First-principles data

intermetallic La2AuGa2 [#12] was studied in r²SCAN, where its imaginary dielectric function ε2 (interband only) at 0.5 eV equals 51, its imaginary dielectric function ε2 (interband only) at 0.75 eV equals 39, its imaginary dielectric function ε2 (interband only) at 1 eV equals 35, its imaginary dielectric function ε2 (interband only) at 1.25 eV equals 28, its imaginary dielectric function ε2 (interband only) at 1.5 eV equals 24 and its imaginary dielectric function ε2 (interband only) at 2 eV equals 18. Within r²SCAN, intermetallic Ba2Cd3In [#8] is found to have an imaginary dielectric function ε2 (interband only) at 3 eV of 11 and an imaginary dielectric function ε2 (interband only) at 5 eV of 3.4.